compound  system  method  remark  NQCC C_Q for ¹⁷O [MHz]  quadrupolar asymmetry
gallium zinc oxide (amorphous, 2 Ga per 1 Zn)  O atom (bonded to 2 Ga and 1 Zn; 2.69 Å from the defect) at an O vacancy (charge 0; the missing O was bonded to 3 Ga; nearest metals Ga at 1.3 Å, Ga at 1.8 Å, Ga at 2.9 Å, Zn at 3.4 Å and Ga at 3.5 Å)  DFT-r2SCAN  such values missed their lab check; a learned potential made the glass; includes a lasting rearrangement of the glass; the sign means little, as η is near 1  -5.00  0.91